DFT results

monoclinic zirconium dioxide (P21/c), H interstitial next to a substitutional Nb impurity at the Zr site, charge +1, spin 1/2, about C1 symmetry, nucleus: Zr with 7 O at 2.05 to 2.28 Å, 3.43 Å from the atom with the most spin | r²SCAN on HSE06 geometries (remark: hardly checked against measurements for such a metal; the isotropic part lacks core polarization; in a test radical the isotropic part was over 25% off the all-electron value) | axial hyperfine parameter b of ⁹¹Zr (defined by A∥ = a + 2b) -0.31 MHz
bare (111)-oriented silver surface, ordered monolayer of the phosphonic acid C18H39O3P (R-PO(OH)2 → RPO3* + H2, R = octadecyl), 3.97 molecules/nm², 2 per cell | optB88-vdW on rev-vdW-DF2 geometries (remark: not checked against measurements; noisy by about 0.05 eV) | WF of the uncoated surface 4.80 eV
amorphous In-Ga-Zn-O (In:Ga:Zn = 3:1:2), Zn atom (neighbours O at 1.91, 1.98 and 2.00 Å; H at 1.67 Å; nearest metal Zn at 2.86 Å; 1.67 Å from the defect) at an O vacancy holding one H (charge -1; as H on metal; the missing O was bonded to 1 In and 2 Zn; nearest metals Zn at 1.8 Å, In at 1.9 Å, Zn at 1.9 Å, In at 3.1 Å and Ga at 3.5 Å) | LAK ΔSCF on r²SCAN geometries (remark: not checked against measurements; a learned potential made the glass; it may ionize in a larger cell; metals trap two of the electrons, and in HSE06 such forms are almost never as stable as charge +1; without the cell's charged background, about 0.2 eV higher per unit of positive charge) | Zn 2p core-level shift (CLS) from the mean Zn binding energy in the pristine film -0.03 eV
reaction Cu(P(CH3)3)(acac)* → Cu(acac)* + P(CH3)3* on Al-terminated θ-CuAl2(001) precovered with 2.7 CH3CH(CH2)CH3 per nm², 1.83 nm² cell, acac: acetylacetonate | rev-vdW-DF2 (remark: this method missed its lab check on clean surfaces' barriers; the saddle has no imaginary mode on a rigid slab; the surface itself rearranges; the search may have missed a lower arrangement of the layer; further bonds break past the saddle) | transition-state energy referenced to the vapor-phase reactant -2.73 eV